{"formula": "Sn4SSe3", "sg": "#47", "case": "at the lattice parameters of Ge4SSe3", "xc": "PBEsol", "mean NN distance [Å]": 2.735, "mean bond length between the Sn site and its 6 nearest neighbours [Å]": 2.754}
{"formula": "InAlN2", "sg": "#123", "case": "at the lattice parameters of GaAlN2", "xc": "PBEsol", "mean NN distance [Å]": 2.070, "mean bond length between the In site and its 6 nearest neighbours [Å]": 2.070}
{"formula": "Y3ScO6", "sg": "#146", "case": "at the lattice parameters of Y3AlO6", "xc": "PBEsol", "mean NN distance [Å]": 2.098, "mean bond length between the Sc site and its 6 nearest neighbours [Å]": 2.080}
{"formula": "8H-SiC", "case": "+1.6% uniaxial deformation along [1-100], cell otherwise fixed", "xc": "PBE", "mean NN distance [Å]": 1.902, "min. C–1NN distance [Å]": 1.901, "longest C bond length in the first coordination shell [Å]": 1.916}
{"formula": "MnFeAs", "sg": "#189", "case": "biaxial ε∥ = +0.75%, (10-10) plane", "xc": "PBE", "remark": "doubtful: the result may have an error that comes from the set-up or the analysis", "mean NN distance [Å]": 2.429}
{"formula": "NaLiTaNbO6", "sg": "#5", "case": "-1.5% uniaxial deformation along [001], cell otherwise fixed", "xc": "PBE", "mean NN distance [Å]": 2.001, "min. Ta–1NN distance [Å]": 1.960, "longest Ta bond length in the first coordination shell [Å]": 2.052}
{"formula": "GeSi11", "sg": "#156", "case": "at the lattice parameters of SnSi11", "xc": "PBEsol", "mean NN distance [Å]": 2.387, "mean bond length between the Ge site and its 4 nearest neighbours [Å]": 2.413}
{"formula": "PtMn2", "sg": "Immm", "case": "on the lattice of PtNi2", "xc": "PBE", "mean NN distance [Å]": 2.531, "mean bond length between the Mn site and its 12 nearest neighbours [Å]": 2.608}
{"formula": "Sn2Si3", "sg": "#166", "case": "at the lattice parameters of Ge2Si3", "xc": "PBEsol", "mean NN distance [Å]": 2.352, "mean bond length between the Sn site and its 4 nearest neighbours [Å]": 2.492}
{"formula": "Pb2ZrHfO6", "sg": "#99", "case": "at the lattice parameters of Pb2ZrTiO6", "xc": "PBEsol", "mean NN distance [Å]": 2.098, "mean bond length between the Hf site and its 5 nearest neighbours [Å]": 2.007}
{"formula": "Hg2SnSe4", "sg": "#82", "case": "biaxially strained by -3% in the (001) plane, cell otherwise fixed", "xc": "LDA", "mean NN distance [Å]": 2.561, "min. Se–1NN distance [Å]": 2.536, "longest Se bond length in the first coordination shell [Å]": 2.625}
{"formula": "V2N", "sg": "#166", "case": "at the lattice parameters of Mo2N", "xc": "r²SCAN", "mean NN distance [Å]": 2.051, "mean bond length between the V site and its 3 nearest neighbours [Å]": 2.051}
{"formula": "NaSr2SiI", "sg": "#99", "case": "+4.5% [100]/[001] shear strain", "xc": "PBEsol", "mean NN distance [Å]": 3.018, "min. Sr–1NN distance [Å]": 3.059, "longest Sr bond length in the first coordination shell [Å]": 3.428}
{"formula": "Ga2NP", "sg": "#187", "case": "at the lattice parameters of Al2NP", "xc": "rVV10", "mean NN distance [Å]": 2.092, "mean bond length between the Ga site and its 3 nearest neighbours [Å]": 2.092}
{"formula": "Be12Fe", "sg": "#139", "case": "at the lattice parameters of Be12Ti", "xc": "PBE", "mean NN distance [Å]": 2.177, "mean bond length between the Fe site and its 20 nearest neighbours [Å]": 2.662}
{"formula": "Pt3PdSi4", "sg": "Pm", "case": "on the lattice of Pt3NiSi4", "xc": "PBEsol", "mean NN distance [Å]": 2.405, "mean bond length between the Pd site and its 10 nearest neighbours [Å]": 2.616}
{"formula": "EuPbS2", "sg": "#166", "case": "biaxially strained by -4.5% in the (0001) plane, cell otherwise fixed", "xc": "PBE", "mean NN distance [Å]": 2.867, "min. Eu–1NN distance [Å]": 2.842, "longest Eu bond length in the first coordination shell [Å]": 2.842}
{"formula": "Ta2NbWC4", "sg": "R3m", "case": "+4.5% shear strain between [1-100] and [11-20]", "xc": "PBEsol", "mean NN distance [Å]": 2.173, "min. C–1NN distance [Å]": 2.151, "longest C bond length in the first coordination shell [Å]": 2.264}
{"formula": "ThOSe", "sg": "#129", "case": "at the lattice parameters of ThOTe", "xc": "PBEsol", "mean NN distance [Å]": 2.682, "mean bond length between the Se site and its 13 nearest neighbours [Å]": 3.409}
{"formula": "Sn4S3Se", "case": "sheet, +1.5% biaxial strain in its plane", "xc": "PBEsol", "mean NN distance [Å]": 2.621, "vertical distance between the top and bottom atoms [Å]": 8.252, "min. Sn–1NN distance [Å]": 2.576, "longest Sn bond length in the first coordination shell [Å]": 3.127}
{"formula": "HfZrO4", "sg": "#11", "case": "+6.75% [100]/[010] shear strain", "xc": "PBE", "mean NN distance [Å]": 2.056, "min. O–1NN distance [Å]": 2.038, "longest O bond length in the first coordination shell [Å]": 2.088}
{"formula": "CdPb5O6", "case": "atomically thin sheet, εyy = +1%, other strain components zero, y in-plane and ⊥ shortest lattice vector", "xc": "PBEsol", "mean NN distance [Å]": 2.253, "vertical distance between the top and bottom atoms [Å]": 2.473, "min. Pb–1NN distance [Å]": 2.277, "longest Pb bond length in the first coordination shell [Å]": 2.375}
{"formula": "MoSe2", "case": "sheet, -1.2% uniaxial strain in its plane, at right angles to a shortest lattice vector", "xc": "PBE", "mean NN distance [Å]": 2.534, "vertical distance between the top and bottom atoms [Å]": 3.350, "min. Se–1NN distance [Å]": 2.534, "longest Se bond length in the first coordination shell [Å]": 2.543, "in-plane strain perpendicular to the loading direction [%]": 0.295}
{"formula": "HfGeO4", "sg": "#88", "case": "-1.5% uniaxial deformation along [100], cell otherwise fixed", "xc": "PBE", "mean NN distance [Å]": 1.842, "min. Ge–1NN distance [Å]": 1.786, "longest Ge bond length in the first coordination shell [Å]": 1.788}